compound  case  theory  remark  result
Zn on Al's site near the interface of amorphous Al2O3 on amorphous InGa3Zn2O8  0.7 Å into the amorphous Al2O3 from interface 1, at a site bonded to 6 O  HSE06 hybrid DFT  one site in one model; the glass itself may hold the carrier; this method missed its lab check  thermodynamic charge-state transition energy (0/-1) measured from the valence band top of amorphous InGa$_3$Zn$_2$O$_8$ 0.60 eV; conduction band minimum of amorphous InGa$_3$Zn$_2$O$_8$ minus the (0/-1) charge transition level 2.26 eV; thermodynamic charge-state transition energy (0/-1) measured from the valence band top of amorphous Al$_2$O$_3$ 0.33 eV; conduction band minimum of amorphous Al$_2$O$_3$ minus the (0/-1) charge transition level 5.11 eV
In on Hf's site near the interface of amorphous HfO2 on amorphous InGa3Zn2O8  1.8 Å into the amorphous HfO2 from interface 1, at a site bonded to 6 O  r2SCAN meta-GGA  one site in one model; a metastable level in HSE06; involves a charge at which the stack's own anions bond to each other; the same calculation in HSE06 missed its lab check  thermodynamic charge-state transition energy (+1/0) measured from the valence band top of amorphous InGa$_3$Zn$_2$O$_8$ 1.08 eV